ordered PbS₀.₅Se₀.₂₅Te₀.₂₅ (I4̄2m, no. 121) by SCAN => hole conductivity effective mass (directional harmonic mean) 0.548 m_e
LaAuO₂ (Pnnm, no. 58), +0.5% biaxial strain in the (010) plane by GGA-PBEsol (remark: doubtful) => hole conductivity effective mass (directional harmonic mean) 0.975 m_e
Sr₂SnZr₃O₉ (P4/mmm, no. 123) by GGA-PBEsol => hole conductivity effective mass (directional harmonic mean) 1.624 m_e
C₆H₆N₄O₂ (P1̄, no. 2), +3% biaxial strain in the (001) plane by HISS (remark: doubtful) => hole conductivity effective mass (directional harmonic mean) 4.579 m_e